At the HSE06 on r²SCAN geometries level, an O atom (bonded to 1 In, 1 Ga and 2 Zn at 1.91 to 2.27 Å) in amorphous InGaZnO4 of low density (5.24 g/cm³) (defect-free, quenched sample 6) (remark: such values missed their lab check; a learned potential made the glass) shows a C_Q(¹⁷O) of -3.86 MHz.